Calculated properties

According to r2SCAN+rVV10, the reaction O-H* + MoO2Cl2 → O-MoO2Cl* + HCl at a full inhibitor layer of dichlorodimethylsilane (bound by SiMe2Cl2 + H* → SiC2H6Cl* + HCl; 2.8 per nm²) on a-SiO2 (4.1 OH/nm²) (1.45 nm² cell) (remark: not checked against measurements; one patch of a glass that a learned potential made; the slab has a lower form) has a transition-state energy (relative to the separated reactants) of 0.45 eV, an activation barrier (from the adsorbed state) of 0.89 eV, a reaction energy (from the separated reactants to the adsorbed products) of 0.24 eV and a reaction energy (from the separated reactants to the separated products) of 0.29 eV. According to rev-vdW-DF2//r2SCAN+rVV10, the reaction N-H* + RuO4 → N-RuO3(OH)* on amorphous Si3N4 surface with 4.3 NH2 nm⁻² and 4.3 NH nm⁻² (1.16 nm² cell) (remark: r2SCAN+rVV10 missed its lab check on barriers; a lower path may exist; a spin crossing wasn't calculated; its edge-sharing tetrahedra may be unusually reactive; one patch of a glass that a learned potential made; the slab has a lower form) has a transition-state energy (relative to the separated reactants) of 0.48 eV. At the r2SCAN+rVV10 level, the reaction [C5H7O2]* + Mo(PhEt)2 → [C5H7O2]Mo(PhEt)* + PhEt (Mo(PhEt)2 = bis(ethylbenzene)molybdenum) at a full inhibitor layer of acetylacetone (enol) (bound by Hacac → C5H7O2* + ½ H2; 3.4 per nm²), less one molecule per cell, on clean TiN(100) surface (1.78 nm² cell) (remark: not checked against measurements; from a constrained structure, not a true saddle) shows a transition-state energy (relative to the separated reactants) of 2.36 eV. At the rev-vdW-DF2//r2SCAN+rVV10 level, the reaction [C2H5O]* + Ru(EtCp)2 → EtCp* + [C2H5O]Ru(EtCp) (Ru(EtCp)2 = bis(ethylcyclopentadienyl)ruthenium) at a full inhibitor layer of ethanol (bound by EtOH + OH* → C2H5O* + H2O; 5.4 per nm²), less one molecule per cell, on amorphous Al2O3 with 7.2 OH per nm² (1.11 nm² cell) (remark: not checked against measurements; a higher saddle may lie on the way; from a constrained structure, not a true saddle; one patch of a glass that a learned potential made; the products lie above the transition state; the slab has a lower form) shows a transition-state energy (relative to the separated reactants) of 3.50 eV. At the r2SCAN+rVV10 level, the reaction [S]* + SiH3(NiPr2) → NiPr2* + [S]SiH3 (SiH3(NiPr2) = (diisopropylamino)silane) at a full inhibitor layer of butanethiol (bound by BuSH → C4H9* + S* + ½ H2; 2.7 per nm²) on bare W(110) (1.48 nm² cell) (remark: not checked against measurements; from a constrained structure, not a true saddle) shows a transition-state energy (relative to the separated reactants) of 3.14 eV and an activation barrier (from the adsorbed state) of 4.55 eV. According to optB88-vdW//r2SCAN+rVV10, the reaction RuO4 → RuO3* + O* at a full inhibitor layer of trichloro(propyl)silane (bound by Si(nPr)Cl3 → SiC3H7Cl* + 2 Cl*; 1.3 per nm²) on clean Ru(0001) (1.57 nm² cell) (remark: not checked against measurements; from a constrained structure, not a true saddle; its electronic state is in doubt) has a transition-state energy (relative to the separated reactants) of -4.41 eV and a shift of the transition-state energy by the inhibitor (inhibited less uninhibited surface, each at its best site) of 0.15 eV. At the HSE06-D3(BJ)//r2SCAN+rVV10 level, the reaction O-H* + Hf(MeCp)2Me(OMe) → O-Hf(MeCp)2(OMe)* + CH4 (Hf(MeCp)2Me(OMe) = methoxo(methyl)bis(methylcyclopentadienyl)hafnium) at a full inhibitor layer of aniline (bound by aniline + OH* → C6H6N* + H2O; 4.2 per nm²), less one molecule per cell, on amorphous HfO2 with 6.7 OH per nm² (1.19 nm² cell) (remark: not checked against measurements; a surface atom is drawn up, over an unknown barrier; an unconfirmed saddle; one patch of a glass that a learned potential made) shows a transition-state energy (relative to the separated reactants) of 1.58 eV, an activation barrier (from the adsorbed state) of 2.57 eV and a shift of the transition-state energy by the inhibitor (inhibited less uninhibited surface, each at its best site) of 2.24 eV. At the r2SCAN+rVV10 level, the reaction Ru(EtCp)2 → C14H17Ru* + H* (by C-H scission, and then H2O leaves to the gas; Ru(EtCp)2 = bis(ethylcyclopentadienyl)ruthenium) at a full inhibitor layer of (dimethylamino)trimethylsilane (bound by SiMe3(NMe2) + H* → SiC3H9* + C2H7N; 2.8 per nm²) on Cu2O(100) surface bearing 5.6 bridging OH groups per nm², representing the native oxide of copper (1.43 nm² cell) (remark: not checked against measurements; a higher saddle may lie on the way; a surface atom is drawn up, over an unknown barrier; an unconfirmed saddle) shows a transition-state energy (relative to the separated reactants) of 2.17 eV, an activation barrier (from the adsorbed state) of 2.85 eV and a shift of the transition-state energy by the inhibitor (inhibited less uninhibited surface, each at its best site) of 1.66 eV.